Computed values

EV93 predicts that a neutral Sn monovacancy (V$_{Sn}$) (site 1 of 2) in orthorhombic CsKCdSn (No. 38) (32-atom simulation cell) has a calculated energy gap between occupied and unoccupied states of 0.000 eV.
HSE06 gives Rh substituting for Cu (Rh$_{Cu}$) (site 2 of 2) in tetragonal Cu$_{2}$ZnGeTe$_{4}$ (No. 82) (sublattice concentration 1/8) a calculated energy gap between occupied and unoccupied states of 0.000 eV.
LDA+U+SOC predicts that Fe substituting for Ge (Fe$_{Ge}$) in alpha-germanium telluride (doped with 12.5% iron) has a calculated energy gap between occupied and unoccupied states of 0.452 eV.
LDA predicts that Sb substituting for Te (Sb$_{Te}$) in orthorhombic K$_{2}$HgTe$_{2}$ (No. 72) (sublattice concentration 1/12) has a calculated energy gap between occupied and unoccupied states of 0.064 eV.
HSE06 predicts that La substituting for Sr (site 1 of 2) in Sr2CrN3 (P-1) (1 in 12) has a calculated energy gap between occupied and unoccupied states of 0.000 eV.
DD-PBE0 gives Hf substituting for Gd (site 1 of 2) in Gd2O3 (Ia-3) (1 in 16) a calculated energy gap between occupied and unoccupied states of 0.000 eV.
HSE06 gives trigonal Mo$_{8}$Cr$_{4}$S$_{8}$AsSe$_{15}$ (No. 156) (remark: doubtful: the moment doesn't fit the electron count, so bands are partly filled on this k-mesh) a calculated energy gap between occupied and unoccupied states of 0.000 eV and a maximum spin magnetic moment on a single atom of 2.682 μ_B.
PBEsol gives a neutral Hg monovacancy (V$_{Hg}$) in rhombohedral HgPbO$_{3}$ (No. 148) (40-atom simulation cell) a calculated energy gap between occupied and unoccupied states of 0.000 eV.
MS1 predicts that Sb substituting for As (Sb$_{As}$) (site 2 of 6) in triclinic In$_{7}$PAs$_{6}$ (No. 1) (sublattice concentration 1/12) has a calculated energy gap between occupied and unoccupied states of 0.032 eV.
SCAN+rVV10 predicts that Sb substituting for P (Sb$_{P}$) (site 1 of 4) in rhombohedral In$_{3}$GaP$_{2}$As$_{2}$ (No. 160) (sublattice concentration 1/12) has a calculated energy gap between occupied and unoccupied states of 0.073 eV.
HISS gives Zn substituting for Ge (Zn$_{Ge}$) (site 1 of 2) in α-germanium nitride (sublattice concentration 1/12) a calculated energy gap between occupied and unoccupied states of 2.209 eV, a total magnetization of the cell of 2 μ_B and a maximum spin magnetic moment on a single atom of 0.704 μ_B.
HSE06 predicts that a neutral Ga monovacancy (V$_{Ga}$) (site 3 of 3) in monoclinic In$_{2}$Ga$_{3}$AsSb$_{4}$ (No. 8) (30-atom simulation cell) has a calculated energy gap between occupied and unoccupied states of 0.000 eV, a total magnetization of the cell of 1 μ_B and a maximum spin magnetic moment on a single atom of 0.141 μ_B.
GW (G0W0@r2SCAN) predicts that Mg substituting for As (Mg$_{As}$) in monoclinic AsOF (No. 14) (sublattice concentration 1/8) has a calculated energy gap between occupied and unoccupied states of 3.227 eV.
GAM predicts that a neutral Cu monovacancy (V$_{Cu}$) (site 3 of 3) in popovite (Cu$_{5}$As$_{2}$O$_{10}$) (34-atom simulation cell) has a calculated energy gap between occupied and unoccupied states of 0.000 eV.
PBEsol predicts that As substituting for Se (As$_{Se}$) (2-fold site) in orthorhombic Na$_{2}$ZnGe$_{2}$Se$_{6}$ (No. 69) (sublattice concentration 1/24) has a calculated energy gap between occupied and unoccupied states of 0.034 eV.
rMS-RPBEl predicts that tetragonal indium monotelluride (No. 140) has a calculated energy gap between occupied and unoccupied states of 0.019 eV.